Computed values

* monoclinic Sn₂Sc₂SeTe₄ in #8: PBE0 calculated bandgap 1.60 eV
* tetragonal IrCoNiSi₆ in #107, pressurized to 3 GPa: DFT (PBE) calculated bandgap 0.00 eV
* orthorhombic ordered Cd₀.₅Hg₀.₅S₀.₅Te₀.₅ in #25: DFT (r2SCAN) (remark: doubtful: the gap is so narrow that the bands may be crossed or inverted) calculated bandgap 0.14 eV
* zinc-blende HfC: MS2 calculated bandgap 0.37 eV
* collapsed tetragonal CaFe₂As₂, under biaxial strain of -1.6% in the (110) plane: TPSS calculated bandgap 0.00 eV
* trigonal CdGe₂Br₆ in #164: HSE06@PBE calculated bandgap 3.00 eV
* orthorhombic MnFePtNi₅ in #71, uniaxial strain ∥ [001]: -1%: DFT (PBEsol) calculated bandgap 0.00 eV
* tetragonal ZrOS in #129: DFT (PBE) calculated bandgap 0.79 eV
* orthorhombic HfSn₃O₈ in #21, under biaxial strain of -0.75% in the (001) plane: PBE0@PBE calculated bandgap 5.01 eV
* MgAu3 in Cmmm: LAK calculated bandgap 0.00 eV
* gamma-MoC in P-6m2, -1% uniaxial strain along [0001]: DFT-LDA calculated bandgap 0.00 eV; vs measured: unstrained MoC (phase not stated): band gap = 0 eV (a metal, no gap)
* orthorhombic PbGePBr in #31: HSE06@PBE calculated bandgap 0.86 eV